Calculated properties

[r²SCAN] NaAu4Hg (space group F-43m), wavelength: 633, thickness: 10: lowest of the three principal plasma energies = 4.35 eV, reflectivity at 633 nm = 64 %, −ε1/ε2 at 633 nm = 0.32, L* value = 82, a* (+ red, − green) = 2, b* color value (+ yellow, − blue) = 3